Computed values

crystal & space group & functional & volume per atom [Å³ per atom] \\
\hline
tetragonal OsIn$_{3}$ & P4$_{2}$/mnm & SevenNet-0 (machine-learned potential) & 23.2 \\